1. Cs3H2F (I4/mmm), (110) face, 6.1 Å slab: HSE06 extent of the slab's atomic coordinates along the surface normal 3.196 Å, minimum atomic pair distance r_min 2.842 Å